Computed values

orthorhombic FePd₅ (Cmmm)
functional: hybrid DFT (HSE06)
calculated energy band gap: 0.00 eV

orthorhombic Sr₃ZnIn (Cmcm), (0 0 1) surface plane, t_film = 11.3 Å
functional: DFT-PBEsol
electronic density of states near the Fermi level (within about 0.2 eV): 0.638 states/eV per atom

tetragonal LaPd₂O₄ (I4₁/a), neutral La vacancy defect (v_La), calculated in a cell of 28 atoms
functional: TM
electronic density of states near the Fermi level (within about 0.4 eV): 0.734 states/eV per atom

Hf3InN (Cmcm), Si substituting for In, 1 in 6
functional: hybrid DFT (HSE06)
energy of substitution: -0.89 eV